{"formula": "barium lead tin oxide BaPbSn2O6", "sg": "Amm2", "case": "+1.6% (001) biaxial strain, out-of-plane dimension fixed", "xc": "DFT-PBE", "average nearest-neighbor distance [angstrom]": 2.202, "min. Pb–1NN distance [angstrom]": 2.402, "longest Pb bond length in the first coordination shell [angstrom]": 2.402}
{"formula": "Li3Ni3TeO8", "sg": "R-3m", "case": "under biaxial strain of -0.8% in the (0001) plane", "xc": "SevenNet-0 (machine-learned potential)", "cell volume per atom [Å3/atom]": 10.2}